[r²SCAN+rVV10] amorphous SiBCN with 8% H (modelled as Si28B24N54C8H10), reaction B-N + H2O → B-OH + H-N of one molecule with one B-N bond, at one 1.46 Å bond picked for a low transition state, with the attacked B bonded to 2 N and 1 C, and the leaving N to 1 B and 2 Si at angles of 109° and 114° to the bond, at the transition state (remark: the glass is a bond-switching model; the attacked bond doesn't fully break): Bader charge of the attacked B = 2.16 e, Bader charge of the leaving N = -2.21 e, Bader charge of the molecule's O = -1.32 e, Bader charge of the transferred H = 0.58 e